Q: What does r2SCAN+rVV10 give for K2TlSbO3 (space group R3, No. 146)?
A: The magnetic moment is 0.00 μB/atom.

Task: estimate the r2SCAN+rVV10 result for AgTi3S6 (space group R-3).
Answer: magnetic moment 0.00 μB/atom